Calculated properties

r²SCAN predicts that the (110) facet of Heusler TiCu$_{2}$Al (4.2 Å film) has a surface formation energy of 1.9 J m⁻².

GGA-PBEsol gives Sn substituting for As (site 2 of 2) in In7P3As4 in R3 (1 in 8) (remark: doubtful) a total magnetic moment per cell of 0.154 Bohr magnetons and a largest local magnetic moment (spin contribution) of 0.022 Bohr magnetons.

r²SCAN predicts that Rb$_{2}$TeBr$_{3}$ClI$_{2}$ in Cm has an aggregate shear-wave velocity V$_{S}$ of 1.094 km s⁻¹ and a Debye temperature from elastic wave velocities of 107.9 K.

GGA-PBEsol gives alpha-VIr a D(E) averaged from about 0.4 eV below to about 0.4 eV above E$_{F}$ of 0.758 states/eV per atom.

DFT-LDA predicts that Re substituting for Ca in CaGe2O5 in P-1 (1 in 4) has a total magnetic moment per cell of 3.074 Bohr magnetons and a largest local magnetic moment (spin contribution) of 2.554 Bohr magnetons.

HISS gives a neutral S vacancy (V$_\text{S}$) (site 2 of 3) in Pb$_{6}$S$_{5}$Te in C2/m (36-atom cell) a calculated largest gap near E$_{F}$ of 0.688 eV and a calculated HOMO-LUMO gap of 0.688 eV.

BEEF-vdW gives the (110) facet of Sc$_{3}$Ir$_{2}$Cu in P4/mmm (4.4 Å film) a calculated band gap E$_{g}$ of 0.0 eV.

GGA-PBEsol predicts that a neutral Ge vacancy (V$_\text{Ge}$) (site 2 of 11) in ordered Ge$_{0.6875}$Si$_{0.3125}$ in P3m1 (48-atom cell, Si-rich) has a formation energy E$_{f}$ of 2.2 eV.

HSE gives Pb4SnS2Se3 in Cm a formation energy of -0.5 eV per atom.

SCAN0 gives Zr substituting for Sc (site 1 of 2) in MgSc2GeO6 in R3 (1 in 14) a calculated largest gap near E$_{F}$ of 5.444 eV, a total magnetic moment per cell of 1 Bohr magnetons and a largest local magnetic moment (spin contribution) of 0.584 Bohr magnetons.

r²SCAN-L gives ZrIr$_{2}$Zn in Fm$\bar{3}$m a calculated band gap E$_{g}$ of 0.0 eV.

HSE predicts that Zn$_{6}$AgTi$_{7}$O$_{21}$ in P1 (middle pair) has a calculated largest gap near E$_{F}$ of 2.349 eV, a calculated HOMO-LUMO gap of 1.310 eV, a total magnetic moment per cell of 2 Bohr magnetons and a largest local magnetic moment (spin contribution) of 0.769 Bohr magnetons.

GGA-PBEsol predicts that Ru substituting for Cd in rock-salt CdS in Fm-3m (1 in 27) (remark: doubtful: the moment doesn't fit the electron count, so bands are partly filled on this k-mesh) has a total magnetic moment per cell of 0.750 Bohr magnetons and a largest local magnetic moment (spin contribution) of 0.428 Bohr magnetons.

AM05 gives Ge-site Al (Al$_\text{Ge}$) (site 4 of 5) in ordered Ge$_{0.9375}$Si$_{0.0625}$ in Fmm2 (1 in 30) (remark: doubtful: it includes the strain energy of another functional's geometry) a substitution energy of 0.4 eV.

LC-ωPBE predicts that Ag-site Au (Au$_\text{Ag}$) in AgInP$_{2}$Se$_{6}$ in P$\bar{3}$1c (1 in 4) has a calculated largest gap near E$_{F}$ of 5.686 eV and a calculated HOMO-LUMO gap of 5.686 eV.

r²SCAN gives a neutral Cs vacancy in Cs2SnHgBr6 in R-3 (30-atom cell, from the pure elements) (remark: doubtful: it includes the strain energy of another functional's geometry) a formation energy E$_{f}$ of 4.0 eV.

GGA-PBEsol gives neutral O at an interstitial site (O$_\text{i}$) in IrAgCu$_{2}$Al$_{4}$ in P3m1 (32-atom cell, from the pure elements) a formation energy E$_{f}$ of -2.4 eV.

HISS gives the (001) facet of Ti$_{5}$TaRu$_{6}$ in Immm (19.5 Å film) (remark: doubtful: it includes the strain energy of another functional's geometry) a surface formation energy of 3.1 J m⁻².

rVV10 gives a neutral native As interstitial (As$_\text{i}$) in ordered CoAs$_{0.25}$Sb$_{0.75}$ in Pmm2 (32-atom cell) (remark: doubtful: a label or description may not fit the structure that was computed) a D(E) averaged from about 0.4 eV below to about 0.4 eV above E$_{F}$ of 0.663 states/eV per atom.

GGA-PBEsol predicts that HfTi$_{7}$Zn$_{4}$N$_{4}$ in C2/m (close pair) has a D(E) averaged from about 0.4 eV below to about 0.4 eV above E$_{F}$ of 0.529 states/eV per atom and a pair binding energy (negative = bound) of -0.042 eV.

PET-MAD-S 1.6 (machine-learned potential) predicts that a neutral Ru-on-W antisite in Ti2WRu in P4/mmm (32-atom cell, from the pure elements) has a formation energy E$_{f}$ of -1.5 eV.

DFT-LDA gives the (010) facet of PtAg$_{3}$ in C2/m (5.7 Å film) a D(E) averaged from about 0.2 eV below to about 0.2 eV above E$_{F}$ of 0.287 states/eV per atom.

GGA-PBEsol predicts that the (110) facet of Y$_{4}$ScCu$_{5}$ in P4/mmm (4.8 Å film) has a vacuum work function of 3.2 eV.

HSE predicts that the (001) facet of HfZrCuSi$_{4}$ in Cmcm (3.7 Å film) has a vacuum work function of 4.4 eV.

DFT-LDA gives the (110) surface of LaYPdCu in F-43m (10.0 Å film) (remark: doubtful) a D(E) averaged from about 0.2 eV below to about 0.2 eV above E$_{F}$ of 0.797 states/eV per atom.

r²SCAN+rVV10 predicts that the (111) facet of L12 Mn$_{3}$Sb (4.3 Å film) has a D(E) averaged from about 0.2 eV below to about 0.2 eV above E$_{F}$ of 0.765 states/eV per atom, a spin polarisation near the Fermi level of -52.87 % and a largest local magnetic moment (spin contribution) of 4.104 Bohr magnetons.

PBEsol+DMFT gives KCo$_{2}$Se$_{2}$ in I4/mmm a largest local d moment surviving at long times in the paramagnet of 0.641 Bohr magnetons, a largest instantaneous d-electron local moment of 1.577 Bohr magnetons and a mass enhancement m*/m of 1.884.

TASK gives tribarium silicate in P$\bar{4}$3m a median photon energy hν for optical transitions of 12.07 eV.

GGA-PBEsol predicts that La$_{3}$GeN in P4/mbm has a volume of 24 Å³/atom.

r²SCAN predicts that the (100) facet of Ti$_{4}$Nb$_{4}$Rh in I4/mmm (9.6 Å film) has a surface formation energy of 2.0 J m⁻².

PET-MAD-S 1.6+D3(BJ) (machine-learned potential) predicts that BaSrPbV$_{2}$O$_{8}$ in R3m has a volume of 15 Å³/atom.

PET-MAD-S 1.6 (machine-learned potential) gives V$_{10}$Mo in C2/m a bulk elastic modulus of 136 GPa.